Simulation summary

hybrid DFT (HSE06) predicts that a tin substitutional on indium (site 1 of 4) in ordered MgIn4.5Ga0.5 (P4/mmm) (x_Sn = 5.56%) has a mean density of states in a window of roughly ±0.4 eV centred on E_F of 0.390 states/eV per atom.
DFT-PBEsol gives a neutral antimony-on-silver antisite defect in Pd6AgSb (P4/mmm) (calculated in a cell of 32 atoms) a mean density of states in a window of roughly ±0.4 eV centred on E_F of 0.681 states/eV per atom.
GAM predicts that Ba substituting for La in La2Ir3CoSi4 (P-4m2) (1 in 6) has a mean density of states in a window of roughly ±0.4 eV centred on E_F of 0.539 states/eV per atom.
MACE-MPA-0 (machine-learned potential) gives the (010) surface of Ca2MnO4 (Pbam) (13.9 Å film) an E_surf of 1.5 J/m2.